DFT results

With optB88-vdW//rev-vdW-DF2, we obtain for the dissociation of adsorbed NH₃ into adsorbed NH₂ and H on the Ru(0001) surface precovered with 1.9 MeCp ligands per nm² (1.59 nm² cell) (remark: the same calculation in rev-vdW-DF2 missed its lab check on clean surfaces' barriers; any barrier to entering the layer is left out) a transition-state energy referenced to the vapor-phase reactant of 0.24 eV.

Calculations on the reaction Ni(tmeda)Cl* → NiCl* + tmeda* on Ni/Si-terminated NiSi(010) (axes b < a < c) (tmeda: tetramethylethylenediamine) with rev-vdW-DF2 (remark: this method missed its lab check; the saddle has no imaginary mode on a rigid slab; the surface itself rearranges) yield an activation energy (Ea) relative to the adsorbed reactant state of 0.33 eV.

Calculations on CH₃-precovered (7.4 nm⁻²), Si-terminated Mo₃Si(110) with adsorbed CH₄ (1.35 nm² cell) with rev-vdW-DF2 (remark: the layer has a lower arrangement that the search missed) yield an adsorbate net charge from Bader charge analysis of -0.01 e, an adsorption-induced work function change of 0.00 eV and a highest-frequency harmonic mode of the adsorbate of 3059 cm-1.

With r2SCAN+rVV10, we obtain for the etch step Br2(g) → Br (on 1 O) + Br (on 2 Zr), with the surface's O-Zr and Zr-O formed, and O-Zr and Zr-O parted (Br2 breaking its Br-Br bond) on bare monoclinic ZrO2(001) (1.07 nm² cell) (remark: the saddle covers only a later part of the step; the saddle may be that of another motion; the surface is metastable, as it has a lower form) a ZPE correction to Ea, referenced to the start of the path of 0.00 eV and a zero-point energy correction to the transition-state energy, relative to the separated reactants of 0.03 eV.

With DD-PBE0, we obtain for a single added water, H₂O or 2OH, in amorphous Ga–Zn–O (Ga:Zn = 1:2 at.) (Fermi level at the conduction band minimum, against water vapour) (remark: a learned potential made the glass; not checked against measurements, and a related check on crystals missed; without dispersion) a spread (standard deviation) of the formation energy across near-void sites, charge state 0, dissociated into two hydroxyls of 0.38 eV and a standard deviation of the formation energy over sites neighboring voids, charge state 0, undissociated of 0.28 eV.

With transition-state theory with Eckart tunneling on r2SCAN-D4//ωB97X-D3(BJ), we obtain for the bimolecular oxidative-addition reaction between Rh(CH₂CHCH₂)(CO)₂(g) and PH₃(g) producing RhH(CH₂CHCH₂)(PH₂)(CO)₂(g) (remark: the same calculation in ωB97M-V missed its lab check on rates; part of the path wasn't followed, so the barrier may be higher; may be far slower at low pressure) a log10 of the high-pressure-limit rate constant (cm³ molecule⁻¹ s⁻¹) at 100 °C of -18.4, a log10 of the high-pressure-limit rate constant (cm³ molecule⁻¹ s⁻¹) at 200 °C of -17.4, a log10 of the high-pressure-limit rate constant (cm³ molecule⁻¹ s⁻¹) at 300 °C of -16.7 and a log10 of the high-pressure-limit rate constant (cm³ molecule⁻¹ s⁻¹) at 400 °C of -16.2.

Calculations on Al diffusion along the coincidence interface of Cu(111) with Mo(110) (matched at 10:8 surface cells, rotated by 5.3°, Mo strained by 0.3% and -1.7%) with r²SCAN (remark: this method missed its lab check; an idealized interface) yield a diffusion barrier of the Al_CuV_Cu pair along [1̄01] of 0.92 eV and a diffusion barrier of the Al_CuV_Cu pair along [12̄1] of 0.87 eV.

With r²SCAN, we obtain for an O atom (bonded to 4 Zn; 3.72 Å from the defect) at an O vacancy holding two H (charge +2; as one H on metal and a hydroxyl; the missing O was bonded to 2 Ga and 1 Zn; nearest metals Ga at 1.8 Å, Ga at 1.9 Å, Zn at 2.6 Å, Zn at 3.2 Å and Ga at 3.4 Å) in amorphous In-Ga-Zn-O (In:Ga:Zn = 1:3:6) (remark: such values missed their lab check; a learned potential made the glass) an electric quadrupole coupling constant C_Q of the O-17 nucleus of 1.35 MHz and an asymmetry parameter η of the electric field gradient tensor of 0.74.

With LDA, we obtain for orthorhombic antipolar Hf₀.₇₅Zr₀.₂₅O₂ (space group No. 61, Pbca) containing germanium on 3.12% of its cation sites (stress-free, one quasi-random Hf23Zr8GeO64 cell) (remark: not checked against measurements) a theoretical Eg (counting any defect levels) of 3.48 eV.

Calculations on one O2 molecule on free-standing monolayer h-BN with a triangular 16-atom hole (ten B and six N) whose 12 rim atoms are replaced by O (the relaxed defect's two sides differ, and one is called the upper, in its physisorption well on the upper side) with r2SCAN+rVV10 yield a molecular O-O bond length of 1.224 angstrom, a displacement of the most displaced sheet atom of 0.03 angstrom and a total magnetization of 2 Bohr magnetons.

With r2SCAN+rVV10, we obtain for the removal of one surface atom as NH3(g) on AlN(10-10), with one NH2 on each top Al and one H on each top N, after adsorbing 2.2 HF per nm² (0.93 nm² cell) (remark: not checked against measurements; an upper bound) an energy of removal at the most favourable site found, using surface ligands where any are needed of 0.51 eV.

Calculations on substitutional Mg on the In site adjacent to substitutional Sn on the In site in bixbyite indium oxide (Ia3̄) (charge +1, spin 1/2, on the In site with 6 O at a mean 2.18 Å and the In site with 6 O at a mean 2.19 Å, about C1 symmetry, nucleus: In with 5 O at 2.09 to 2.19 Å, 2.6 Å from the atom with the most spin) with r2SCAN on HSE06 geometries (remark: the isotropic part lacks core polarization) yield an A_iso(¹¹⁵In) of -177 MHz and an anisotropic ¹¹⁵In hyperfine interaction constant b (A∥ = a + 2b) of 0.82 MHz.

Calculations on the reaction Ge-Ge + HCl → Ge-Cl + H-Ge of one molecule with one Ge-Ge bond in GeSe with an amorphous structure (at the bond with the lowest transition state found) with PBE0-D3(BJ) on r2SCAN+rVV10 geometries (remark: barely checked against measurements; a learned potential made the glass; probably about 0.2 eV too low, to judge by coupled cluster on molecules; the molecule may have easier ways to react; the attacked bond doesn't fully break) yield an activation energy relative to the molecule's lowest-energy state next to the bond of 0.79 eV.

With HSE06, we obtain for substitutional Mg on the Al site adjacent to substitutional N on the O site in alpha-alumina (charge 0, spin 1, about C1 symmetry, nucleus: Al with 5 O at 1.80 to 1.94 Å and 1 N at 2.25 Å, 2.25 Å from the atom with the most spin) a ²⁷Al CQ of 4.28 MHz, a ηQ of 0.66, a net unpaired spin inside the atomic Voronoi polyhedron of 0.015 electrons, a net s-electron spin within the atom's projector augmented-wave sphere of -0.002 electrons, a Np↑ − Np↓ in the atom's PAW sphere of 0.002 electrons and a Nd↑ − Nd↓ in the atom's PAW sphere of 0.005 electrons.

With HSE06, we obtain for an O vacancy near the interface of HfO2/SiO2 on Si(001) (1.7 Å into the amorphous SiO2 from interface 3, the second interface of SiO2 with HfO2, at a site bonded to 2 Si) (remark: one site in one model; not converged with the cell's size; this method missed its lab check) a trap energy ET − EV for the +2/0 transition, referenced to the Si valence band of 0.03 eV, an energy from the +2/0 defect level up to the conduction band minimum of silicon of 1.10 eV, a +2/0 trap level above the valence band edge of amorphous HfO₂ of 3.25 eV, a CTL (+2/0) depth below the a-HfO₂ CBM of 2.31 eV, a +2/0 trap level above the valence band edge of amorphous SiO₂ of 3.86 eV and a CTL (+2/0) depth below the a-SiO₂ CBM of 3.61 eV.

Calculations on a Zn atom (bonded to 4 O; 3.59 Å from the defect) at an O vacancy (charge +2; the missing O was bonded to 4 In; nearest metals In at 2.3 Å, In at 2.5 Å, In at 2.6 Å, Zn at 3.2 Å and In at 3.4 Å) in amorphous In-Ga-Zn-O (In:Ga:Zn = 4:2:3) with HSE06 on r2SCAN geometries (remark: such values missed their lab check; a learned potential made the glass) yield a ⁶⁷Zn quadrupole coupling C_Q (eQV_zz/h) of -18.4 MHz.

With r2SCAN with HSE06 band edges, we obtain for La on Zn's site in Zn4SeS3 (P-43m) (an ordered alloy, with the pure elements as reservoirs) (remark: not converged with the cell's size; not checked against measurements) a formation energy ΔEf with the Fermi level at the center of the bandgap of -1.65 eV and a q minimizing the formation energy E_f(q) at EF = Eg/2 above the VBM of 1 e.

With r²SCAN, we obtain for migration of the Cl interstitial in zirconium disilicide (Cmcm) (at rest Cl takes a site of Si and pushes that atom out, at the highest saddle for diffusion along [100], Cl next to 2 Zr and 8 Si, host Si displaced off the lattice sites) a smallest ħω of the three localized Cl modes in a rigid host lattice of 14 meV, an intermediate ħω of the three localized Cl modes in a rigid host lattice of 22 meV and a highest Cl vibrational frequency ħω in the rigid-lattice approximation of 40 meV.

With ωB97X-D3(BJ), we obtain for the gas-phase ligand exchange MoH2(EtCp)2 + Zn(C2H5)2 → MoH(C2H5)(EtCp)2 + ZnH(C2H5) an entropy change of the reaction at 298 K and 1 bar of -35.2 J/(mol K) and a zero-point energy difference (products minus reactants) of 1.1 kJ mol⁻¹.

With r2SCAN on r2SCAN+rVV10 geometries, we obtain for one He atom in a-SiO_x with x = 1.75 (simulation cell: Si₄₀O₇₀) (at one cell's lowest site, centred 3.12 Å from the nearest atom of the undisturbed glass, closest contact He to O 3.12 Å) (remark: not checked against measurements; the glass is a bond-switching model; a structure isn't fully relaxed) an incorporation energy E_inc (free-gas reference, negative means bound) of -0.01 eV.

Calculations on a substitutional Ni dopant in silicon-I (charge -1, 1 unpaired electron, no free-carrier scattering, 1e20 defects/cm³) with HSE06 (partly with r2SCAN force constants) + T-matrix and Boltzmann transport (remark: the same calculation in r2SCAN missed its lab check on dopants that give free carriers; leaves out scattering by the defect's spin or reorientation; rough, as its electronic state depends on the k-points) yield a drop in κ_lat at T = 300 K of 80 % and a defect-induced thermal resistivity at 300 K of 23 m K/kW.

Calculations on migration of the La interstitial in anatase (titanium dioxide) (path: the lowest for long-range travel within one plane, charge +3) with HSE06 (remark: a rival form or path lies close; not checked against measurements) yield a minimum eigenvalue of ΔPij = Pij(saddle) − ⟨Pij(ground state)⟩, averaged over orientations, P being the elastic dipole tensor (positive for expansion) of -16.0 eV, an intermediate principal value of the saddle-point elastic dipole tensor relative to the orientation-averaged ground state (positive = expansive) of -9.9 eV and a largest eigenvalue of ΔPij = Pij(saddle) − ⟨Pij(ground state)⟩ averaged over orientations (positive for lattice expansion) of 0.2 eV.

Calculations on the reaction O-H* + SiMeCl3 → O-SiMeCl2* + HCl (first ligand exchange) on monoclinic HfO₂(1̄11) hydroxylated to 2.3 terminal OH/nm² and 2.3 bridging OH/nm² (1.31 nm² cell) with HSE06-D3(BJ)//r2SCAN+rVV10 (remark: r2SCAN+rVV10 missed its lab check on barriers; a lower path may exist) yield a forward activation energy Ea (from the initial state) of 0.62 eV, an energy of the transition state with respect to the infinitely separated reactants of -0.34 eV, a barrier for the reverse step from an intermediate of 1.53 eV and an effective barrier with desorption included (largest climb from any state to a later one along the reaction path) of 0.79 eV.

Calculations on an O atom (bonded to 3 In and 1 Zn; 3.64 Å from the defect) at an O vacancy with one H 2.3 Å away (charge -1; as H on metal; the missing O was bonded to 1 In and 3 Zn; the metals nearest to the vacant site are In at 1.9 Å, Zn at 2.0 Å, Zn at 2.2 Å, Zn at 2.2 Å and In at 3.0 Å) in a-InZnO (In:Zn = 1:1) with LAK on r2SCAN geometries (remark: such values missed their lab check; a learned potential made the glass; it may ionize in a larger cell; metals trap two of the electrons, and in HSE06 such forms are almost never as stable as charge +1) yield an electric quadrupole coupling constant C_Q of the O-17 nucleus of 2.24 MHz.

Calculations on calcium- and silicon-codoped wurtzite AlN, with 16.7% and 16.7% of cation sites occupied, respectively ((0001) film at -3% biaxial strain, one quasi-random Al32Ca8Si8N48 cell, lowest unconstrained path found for polarization reversal in 48 formula units) with r²SCAN (remark: not checked against measurements) yield a switching barrier Eb of 68.3 meV per formula unit.

Calculations on the gas-phase dissociation MgCp(SiH3)⁻ → MgCp + SiH3⁻ with ωB97M-V//ωB97X-D3(BJ) (remark: not checked against measurements) yield a 0 K dissociation energy of 1.39 eV.

Calculations on an In atom (bonded to 5 O at 2.11 to 2.25 Å) in amorphous In-Ga-Zn-O (In:Ga:Zn = 2:1:3) (defect-free, quenched sample 4) with LAK on r2SCAN geometries (remark: such values missed their lab check, which had only other elements; a learned potential made the glass) yield a C_Q (e²qQ/h) of ¹¹⁵In of 205 MHz.

Calculations on one adsorbed Zr atom on the bare (101̄0) surface of GaN with HSE06+D3(BJ)//r2SCAN+rVV10 (remark: the same calculation in r2SCAN+rVV10 missed its lab check on metal adatoms; the adatom is metastable, as it's lower once it enters or rearranges the surface) yield an energy change on adsorbing an isolated atom on the surface (negative if bound) of -5.579 eV.

Calculations on an In atom (neighbours O at 2.03, 2.04, 2.06 and 2.11 Å; nearest metal In at 3.24 Å; 2.44 Å from the defect) at an O vacancy (charge +2; the missing O was bonded to 1 In and 2 Ga; nearest metals In at 2.4 Å, Ga at 2.9 Å, In at 3.3 Å, Ga at 3.4 Å and Ga at 3.5 Å) in a-InGaO (In:Ga = 1:1) with HSE06 ΔSCF on r2SCAN geometries (remark: not checked against measurements; a learned potential made the glass; includes a lasting rearrangement of the glass; without the cell's charged background, about 0.2 eV higher per unit of positive charge) yield an EB(In 3d) − ⟨EB(In 3d, defect-free film)⟩ of 0.35 eV.

With HSE06, we obtain for F on O's site next to W on Hf's site in HfZrO4 (Pc) (polar orthorhombic phase, Hf and Zr in alternate (001) planes, charge 0, spin 3/2, on the O site with 2 Hf and 1 Zr at a mean 2.11 Å, about C1 symmetry, nucleus: O with 1 Hf at 2.04 Å and 2 Zr at 2.04 to 2.15 Å, 2.8 Å from the atom with the most spin) a ¹⁷O principal hyperfine coupling constant (smallest in magnitude) of -9.12 MHz, a principal component of A(¹⁷O) with the second-largest magnitude of -9.21 MHz, a ¹⁷O principal hyperfine coupling constant (largest in magnitude) of -12.4 MHz and a core-polarization contribution to the ¹⁷O isotropic hyperfine coupling constant of 0.54 MHz.

Calculations on the reaction H2O* + F* → HF* + OH* on Rh(111) precovered with 11.9 F per nm² (1.01 nm² cell) with optB88-vdW//rev-vdW-DF2 (remark: the same calculation in rev-vdW-DF2 missed its lab check on clean surfaces' barriers; an adsorbed state may be short-lived; the barrier may be too low, as DFT didn't follow the whole path) yield a reverse activation energy relative to the separately adsorbed products of 1.19 eV.

Calculations on Pca2₁ Hf₀.₅Zr₀.₅O₂ with 3.12% Sr on cation sites, compensated by vacancies on 1.56% of O sites ((111) film at -2% biaxial strain, one quasi-random Zr16Hf15SrO63 cell, uniform polarization reversal with oxygen crossing the cation planes, through Pbcm) with HSE06 on r2SCAN+rVV10 geometries (remark: not checked against measurements) yield a switching barrier Eb of 156.2 meV per formula unit.